Computed values

Formula & Space group & Case & Functional & Remark & Result \\
\hline
InPtPd2 & P4/mmm & - & SOGGA11 & - & density of states N(E) averaged over approximately EF ± 0.2 eV 0.829 states/eV per atom; average electron speed at the Fermi level 3.548 10⁵ m/s; G_VRH 50.69 GPa; isotropic Young's modulus in the Voigt–Reuss–Hill (VRH) scheme 137.7 GPa; C11 206.6 GPa; C12 139.6 GPa \\
Cs2SrZn2Se3S & Cm & - & HSE06 & doubtful: it includes the strain energy of another functional's geometry & ΔH_mix relative to Cs2SrZn2Se4 (C2/m) and Cs2SrZn2S4 (C2/m) 8.332 meV/atom \\
PdGe & P213 & on the lattice of NiGe & HSE06 & - & lowest zone-centre optic mode frequency (negative when imaginary) 81.49 cm-1 \\
delafossite AgGaO2 & R-3m & under +3% shear between [11-20] and [0001] & HSE06 & - & lowest zone-centre optic mode frequency (negative when imaginary) 80.30 cm-1 \\
ordered TiGe0.5Si1.5 & P4/mmm & - & PBEsol & - & cell volume per atom 14.4 Å3/atom \\
gold cobalt telluride (AuCoTe2) & P63/mmc & - & PBEsol+DMFT & - & maximum dynamically screened moment of a d shell in the paramagnetic state 0.145 μ_B; maximum instantaneous local moment of a d shell 1.299 μ_B; quasiparticle mass enhancement 1.245 \\
ordered Cd0.2Zn0.8S0.6Te0.4 & R3m & +0.75% biaxial strain parallel to (11-20) & r2SCAN & - & strain energy 0.929 meV/atom; average in-plane stress (tensile positive) 0.814 GPa \\
HfMoS3Te & P3m1 & external pressure of 4 GPa & LDA & - & cell volume per atom 18.5 Å3/atom \\